DFT results

According to DFT-r2SCAN, a PdCoO2 contact to AlGaAs2 (001) has an interface energy of -2.98 J/m². At the DFT-r2SCAN level, a C49-TiSi2 contact to CdSe (10-10) shows an interface energy of 0.550 J/m². At the DFT-r2SCAN level, a Mo contact to AlGaAs2 (110) shows an interface energy of 1.28 J/m². According to DFT-r2SCAN, Ru2Si on BAs(001) has an interface energy of 1.14 J/m². At the DFT-r2SCAN level, a Sc3Si5 contact to BeTe (001) shows an interface energy of 0.174 J/m². At the DFT-r2SCAN level, a Cr3Si contact to ZnS (110) shows an interface energy of 2.11 J/m². At the DFT-r2SCAN level, a Ni3Ge contact to Si (111) shows an interface energy of -0.282 J/m². According to DFT-r2SCAN, a Cr contact to BeTe (110) has an interface energy of 1.89 J/m². According to DFT-r2SCAN, a Gd contact to InAs (001) has an interface energy of -3.59 J/m². At the DFT-r2SCAN level, Ni2Si on CdS(10-10) shows an interface energy of 1.73 J/m². At the DFT-r2SCAN level, a Na contact to ZnTe (001) shows an interface energy of -2.25 J/m². At the DFT-r2SCAN level, an Au contact to AlP (001) shows an interface energy of 0.507 J/m². According to DFT-r2SCAN, Al on InP(110) has an interface energy of 0.412 J/m². According to DFT-r2SCAN, a TiAl contact to InAlP2 (001) has an interface energy of -0.132 J/m². At the DFT-r2SCAN level, a ZrSi2 contact to Si (110), with segregated Te shows an interface energy of 1.27 J/m². According to DFT-r2SCAN, a LaSi2 contact to GaP (110) has an interface energy of 0.525 J/m². At the DFT-r2SCAN level, a ZrGe2 contact to ZnS (001) shows an interface energy of -0.174 J/m². At the DFT-r2SCAN level, an Y3Si5 contact to Si (110), with segregated Li shows an interface energy of 0.708 J/m². According to DFT-r2SCAN, a VSi2 contact to BeTe (110) has an interface energy of 1.83 J/m². At the DFT-r2SCAN level, Na on GaP(001) shows an interface energy of -0.0696 J/m². According to DFT-r2SCAN, a Pt contact to InGaP2 (001) has an interface energy of -1.16 J/m². According to DFT-r2SCAN, a PtSi contact to ZnSe (001) has an interface energy of 1.03 J/m². At the DFT-r2SCAN level, a HfSi contact to Si (001) shows an interface energy of 1.82 J/m². According to DFT-r2SCAN, a TiGe2 contact to InGaAs2 (001) has an interface energy of 0.994 J/m².